Task: estimate the r2SCAN+rVV10//rev-vdW-DF2 result for SiOH* → OH* + Si* on Mo(321) (remark: the same calculation in rev-vdW-DF2 missed its lab check).
Answer: activation barrier relative to the adsorbed reactant 0.17 eV

Task: estimate the PBEsol on r2SCAN+rVV10 geometries result for perovskite LaAlO3 ((001) film at +2% biaxial strain, space group Imma, pseudocubic axes a ≤ b) (remark: not checked against measurements).
Answer: average a-axis dynamical effective charge of lanthanum 4.49 e, avg. La Born effective charge (BEC, bb component) 4.49 e, ⟨Z*_cc⟩ of La 4.29 e, average a-axis dynamical effective charge of aluminum 2.95 e, avg. Al Born effective charge (BEC, bb component) 2.95 e and ⟨Z*_cc⟩ of Al 2.92 e

Q: What does r2SCAN+rVV10 give for the reaction HfCl4 → HfCl3* + Cl* at a full inhibitor layer of HCOOH (bound by HCOOH → CHO2* + ½ H2; 7.6 per nm²), less one molecule per cell, on clean (0001) surface of ruthenium (cell footprint 1.57 nm²) (remark: not checked against measurements; the inhibitors move aside, over an unknown barrier)?
A: The final-state energy with products adsorbed, relative to reactants at infinite separation is -0.74 eV.

Q: What does transition-state theory on r2SCAN+rVV10 give for the reaction SnH2* → SnH* + H* (decomposition of an adsorbed fragment; the group's H moves to a surface Si atom that is bonded to its site) bridging neighbouring atoms of two dimers in one row (Si and Si) on otherwise clean Si(001)-(2×1) surface (cell cross-section 2.36 nm² parallel to the surface) (remark: this method missed its lab check on barriers; a state with two lone dangling bonds may have a lower, spin-polarized form)?
A: The log k (base 10, s⁻¹), 400 °C is 8.8, the log k (base 10, s⁻¹), 600 °C is 9.7, the log k (base 10, s⁻¹), 800 °C is 10.3 and the log k (base 10, s⁻¹), 1000 °C is 10.7.